Simulation summary

Rb2PdF3Br (space group Amm2) | r2SCAN | formation energy from the elements -2.15 eV per atom